Simulation summary

## HF-induced splitting of In(OH)₂(H₂O)-AsH₂ (InAs model cluster) at its In–As bond under aqueous conditions, no further explicit waters, etchant at 1 mol/L, an alternative to the lowest path found, a path on which the metal first binds the new group
PBE0-D3(BJ)/SMD//B3LYP-D4 results
remark: this method missed its lab check; the metal has fewer neighbors than in many solids, so may react far more easily than its film; the metal may hold too few waters; ωB97M-V's barriers on metals are below measured ones
Δ‡G at 25 °C (greatest increase from the reactants or any preceding local minimum): 101.3 kJ mol⁻¹

## aqueous oxidation of the Si-As bond of SiH2(OH)-AsH2 (a cluster model of arsenic-doped silicon) by ClO⁻, 3 further explicit waters, etchant at 1 mol/L, one-step oxidation
PBE0-D3(BJ)/SMD//B3LYP-D4 results
remark: this method missed its lab check; only the oxidant's O transfer was searched, and its Cl transfer may be much faster
Δ‡G at 25 °C (greatest increase from the reactants or any preceding local minimum): 38.6 kJ mol⁻¹
log10 of the Eyring rate constant per bond (s⁻¹) at 25 °C and 1 M etchant: 6.0

## wet-chemical Si-Ge bond oxidation in SiGe (Si(GeH₃)₂(OH)-GeH₃ cluster) by aqueous H₂O₂ containing HF, 3 further explicit waters, etchant at 1 mol/L, its parts already together, multistep oxidation
ωB97M-V/SMD//B3LYP-D4 results
remark: this method missed its lab check; a structure keeps a stray imaginary mode; ωB97M-V's barriers for Ge and SiGe are far above those from measured etch rates
Δ‡G at 25 °C (greatest increase from the reactants or any preceding local minimum): 93.1 kJ mol⁻¹
log₁₀(k_TST/s⁻¹) per bond (25 °C, [preassociated etchant] = 1 M): -3.5

## aqueous Ga–As oxidation reaction between Br₂ and the Ga(OH)₂(H₂O)–AsH₂ molecular cluster model of GaAs, 3 further explicit waters, etchant at 1 mol/L, an alternative to the lowest path found, multistep oxidation
r²SCAN-D4/SMD//B3LYP-D4 results
remark: this method missed its lab check; rough, as a constrained structure stands in for a saddle; the metal has fewer neighbors than in many solids, so may react far more easily than its film; the metal may hold too few waters; ωB97M-V's barriers on metals are below measured ones
Δ‡G at 25 °C (greatest increase from the reactants or any preceding local minimum): 14.2 kJ mol⁻¹

## the aqueous cleavage of the Si-N bond of Si(OH)3-N(CH3)SiH3 (a cluster model of SiCN) by H3PO4, 3 further explicit waters, etchant at 1 mol/L, associative path
r²SCAN-D4/SMD//B3LYP-D4 results
remark: this method missed its lab check; ωB97M-V's Si-N barriers are far below those from measured etch rates
Δ‡G at 25 °C (greatest increase from the reactants or any preceding local minimum): 26.7 kJ mol⁻¹
log10 of the Eyring rate constant per bond (s⁻¹) at 25 °C and 1 M etchant: 8.1

## rupture of the silicon–carbon bond of the low-k organosilicate model compound Si(CH₃)(OH)₂-CH₃ by HF in an aqueous medium, 3 further explicit waters, etchant at 1 mol/L, an alternative to the lowest path found, dissociative path
r²SCAN-D4/SMD//B3LYP-D4 results
remark: this method missed its lab check; rough, as a constrained structure stands in for a saddle
Δ‡G at 25 °C (greatest increase from the reactants or any preceding local minimum): 146.4 kJ mol⁻¹

## HF-induced splitting of WO₂(OH)-OWO₂OH (WO₃ model cluster) at its W–O bond under aqueous conditions, no further explicit waters, etchant at 1 mol/L, a path on which the metal first binds the new group
PBE0-D3(BJ)/SMD//B3LYP-D4 results
remark: this method missed its lab check; the metal has fewer neighbors than in many solids, so may react far more easily than its film; the metal may hold too few waters; ωB97M-V's barriers on metals are below measured ones; forms with a further bridge, which can be much lower, were left out
Δ‡G at 25 °C (greatest increase from the reactants or any preceding local minimum): 43.5 kJ mol⁻¹
log10 of the Eyring rate constant per bond (s⁻¹) at 25 °C and 1 M etchant: 5.2

## the aqueous oxidation of the Si-Si bond of SiF2-Si on an edge of a ten-atom cage cut from silicon and capped with H, as on a (100) face (a cluster model of silicon) by H2O2 with HCl, 3 further explicit waters, etchant at 1 mol/L, its parts already together, an alternative to the lowest path found, one-step oxidation
ωB97M-V/C-PCM//B3LYP-D4 results
remark: this method missed its lab check
Δ‡G at 25 °C (greatest increase from the reactants or any preceding local minimum): 98.3 kJ mol⁻¹

## the aqueous oxidation of the Si-Si bond of SiH2F-SiH3 (a cluster model of silicon) by H2O2 with NH3, 3 further explicit waters, etchant at 1 mol/L, its parts already together, multistep oxidation
ωB97M-V/SMD//B3LYP-D4 results
remark: this method missed its lab check
Δ‡G at 25 °C (greatest increase from the reactants or any preceding local minimum): 33.4 kJ mol⁻¹
log₁₀(k_TST/s⁻¹) per bond (25 °C, [preassociated etchant] = 1 M): 6.9

## HF/HCl attack on the Si–O bond of Si(NH₂)₂(OH)–OSiH₃ (SiON cluster model) in water, 3 further explicit waters, etchant at 1 mol/L, its parts already together, an alternative to the lowest path found, associative path
ωB97M-V/C-PCM//B3LYP-D4 results
remark: this method missed its lab check
Δ‡G at 25 °C (greatest increase from the reactants or any preceding local minimum): 42.1 kJ mol⁻¹

## the aqueous cleavage of the Si-O bond of Si(OH)2-O in the ring Si(OH)2O(SiH2O)2 (a cluster model of strained SiO2) by H3PO4 with H3O⁺, 3 further explicit waters, etchant at 1 mol/L, its parts already together, associative path
LC-ωPBE-D3(BJ)/SMD//B3LYP-D4 results
remark: this method missed its lab check
Δ‡G at 25 °C (greatest increase from the reactants or any preceding local minimum): 64.7 kJ mol⁻¹
log₁₀(k_TST/s⁻¹) per bond (25 °C, [preassociated etchant] = 1 M): 1.5

## Si-N cleavage by aqueous HF/H₃PO₄ in a Si(CH₃)₃-NHSiH₃ cluster representing SiCN, 3 further explicit waters, etchant at 1 mol/L, its parts already together, direct path with no adduct
ωB97M-V/SMD//B3LYP-D4 results
remark: this method missed its lab check; a lower path may exist; ωB97M-V's Si-N barriers are far below those from measured etch rates
Δ‡G at 25 °C (greatest increase from the reactants or any preceding local minimum): 34.0 kJ mol⁻¹
log₁₀(k_TST/s⁻¹) per bond (25 °C, [preassociated etchant] = 1 M): 6.8

## H₃O⁺-mediated In–P bond hydrolysis in In(OH)₂(H₂O)–PH₂ (InP cluster model) in aqueous solution, no further explicit waters, etchant at 1 mol/L, hydrolysis
DLPNO-CCSD(T)/CBS//B3LYP-D4 plus ωB97M-V/SMD solvation results
remark: this method missed its lab check; the metal has fewer neighbors than in many solids, so may react far more easily than its film; the metal may hold too few waters; with so few waters the barrier may be far off; ωB97M-V's barriers on metals are below measured ones
Δ‡G at 25 °C (greatest increase from the reactants or any preceding local minimum): 117.5 kJ mol⁻¹
log10 of the Eyring rate constant per bond (s⁻¹) at 25 °C and 1 M etchant: -7.8

## Si-N cleavage by aqueous HF/HCl in a Si(CH₂SiH₃)(OH)₂-NHSiH₃ cluster representing SiCN, 3 further explicit waters, etchant at 1 mol/L, its parts already together, associative path
LC-ωPBE-D3(BJ)/SMD//B3LYP-D4 results
remark: this method missed its lab check; ωB97M-V's Si-N barriers are far below those from measured etch rates
Δ‡G at 25 °C (greatest increase from the reactants or any preceding local minimum): 27.3 kJ mol⁻¹
log₁₀(k_TST/s⁻¹) per bond (25 °C, [preassociated etchant] = 1 M): 8.0

## H₃PO₄-induced splitting of Ti(OH)₃-OTi(OH)₃ (TiO₂ model cluster) at its Ti–O bond under aqueous conditions, no further explicit waters, etchant at 1 mol/L, an alternative to the lowest path found, a path on which the metal first binds the new group
LC-ωPBE-D3(BJ)/SMD//B3LYP-D4 results
remark: this method missed its lab check; the metal has fewer neighbors than in many solids, so may react far more easily than its film; the metal may hold too few waters; ωB97M-V's barriers on metals are below measured ones; forms with a further bridge, which can be much lower, were left out
Δ‡G at 25 °C (greatest increase from the reactants or any preceding local minimum): 54.1 kJ mol⁻¹

## aqueous cleavage of the Si-O bond of Si(C(CH3)3)(CH3)2-OSiH3 (a cluster model of a silylated oxide or low-k film) by HF with H3O⁺, 3 further explicit waters, etchant at 1 mol/L, its parts already together, direct path with no adduct
r²SCAN-D4/SMD//B3LYP-D4 results
remark: this method missed its lab check
Δ‡G at 25 °C (greatest increase from the reactants or any preceding local minimum): 107.7 kJ mol⁻¹
log₁₀(k_TST/s⁻¹) per bond (25 °C, [preassociated etchant] = 1 M): -6.1

## H₃PO₄-assisted hydrolysis of the Si–N bond in the SiCN cluster model SiF₃-N(CH₃)SiH₃ in aqueous solution, 3 further explicit waters, etchant at 1 mol/L, an alternative to the lowest path found, associative path
LC-ωPBE-D3(BJ)/SMD//B3LYP-D4 results
remark: this method missed its lab check; rough, as a constrained structure stands in for a saddle; ωB97M-V's Si-N barriers are far below those from measured etch rates
Δ‡G at 25 °C (greatest increase from the reactants or any preceding local minimum): 56.4 kJ mol⁻¹

## the aqueous cleavage of the Si-Ge bond of SiH(OH)2-GeH3 (a cluster model of SiGe) by HF with H3O⁺, 3 further explicit waters, etchant at 1 mol/L, its parts already together, associative path
ωB97M-V/SMD//B3LYP-D4 results
remark: this method missed its lab check; ωB97M-V's barriers for Ge and SiGe are far above those from measured etch rates
Δ‡G at 25 °C (greatest increase from the reactants or any preceding local minimum): 73.9 kJ mol⁻¹
log₁₀(k_TST/s⁻¹) per bond (25 °C, [preassociated etchant] = 1 M): -0.1

## Si-Ge bond breaking by F⁻(aq) in SiGe modeled as a SiF₃-Ge(GeH₃)₃ cluster, 3 further explicit waters, etchant at 1 mol/L, associative path
PBE0-D3(BJ)/SMD//B3LYP-D4 results
remark: this method missed its lab check; rough, as its top isn't a saddle; ωB97M-V's barriers for Ge and SiGe are far above those from measured etch rates
Δ‡G at 25 °C (greatest increase from the reactants or any preceding local minimum): 36.8 kJ mol⁻¹
log10 of the Eyring rate constant per bond (s⁻¹) at 25 °C and 1 M etchant: 6.3

## Si–P rupture in Si(OH)₃–PH₂ by HF₂⁻ in aqueous medium (cluster model, Si:P), 3 further explicit waters, etchant at 1 mol/L, associative path
PBE0-D3(BJ)/SMD//B3LYP-D4 results
remark: this method missed its lab check
Δ‡G at 25 °C (greatest increase from the reactants or any preceding local minimum): 52.6 kJ mol⁻¹
log10 of the Eyring rate constant per bond (s⁻¹) at 25 °C and 1 M etchant: 3.6

## splitting of Si(CH₃)F₂–OSiH₃ (a cluster mimicking low-k organosilica) at the Si–O bond by OH⁻ under aqueous conditions, 3 further explicit waters, etchant at 1 mol/L, associative path
DLPNO-CCSD(T)/CBS//B3LYP-D4 plus ωB97M-V/SMD solvation results
remark: this method missed its lab check
Δ‡G at 25 °C (greatest increase from the reactants or any preceding local minimum): 49.9 kJ mol⁻¹
log10 of the Eyring rate constant per bond (s⁻¹) at 25 °C and 1 M etchant: 4.0

## aqueous-phase Si–N bond breaking by H₃PO₄ in silicon nitride modeled by the SiF₃-NHSi(NH₂)₃ cluster, 3 further explicit waters, etchant at 1 mol/L, a second alternative to the lowest path found, associative path
ωB97M-V/C-PCM//B3LYP-D4 results
remark: this method missed its lab check; ωB97M-V's Si-N barriers are far below those from measured etch rates
Δ‡G at 25 °C (greatest increase from the reactants or any preceding local minimum): 59.5 kJ mol⁻¹

## H₃PO₄-assisted hydrolysis of the Si–Ge bond in the SiGe cluster model Si(GeH₃)₂(OH)-GeH₃ in aqueous solution, 3 further explicit waters, etchant at 1 mol/L, direct path with no adduct
ωB97M-V/C-PCM//B3LYP-D4 results
remark: this method missed its lab check; ωB97M-V's barriers for Ge and SiGe are far above those from measured etch rates
Δ‡G at 25 °C (greatest increase from the reactants or any preceding local minimum): 104.2 kJ mol⁻¹
log10 of the Eyring rate constant per bond (s⁻¹) at 25 °C and 1 M etchant: -5.5

## aqueous Si-N acid hydrolysis of SiF₃-NHSi(OH)₃ (SiN cluster model) with H₃O⁺, 3 further explicit waters, etchant at 1 mol/L, an alternative to the lowest path found, associative path
ωB97M-V/C-PCM//B3LYP-D4 results
remark: this method missed its lab check; ωB97M-V's Si-N barriers are far below those from measured etch rates
Δ‡G at 25 °C (greatest increase from the reactants or any preceding local minimum): 68.6 kJ mol⁻¹